Simulation summary

DFT-r2SCAN gives P<sub>C</sub> in a sheet of C2 F3 Sc4 (1 in 8) a density of states within about 0.4 eV of the Fermi energy of 0.302 states/eV per atom.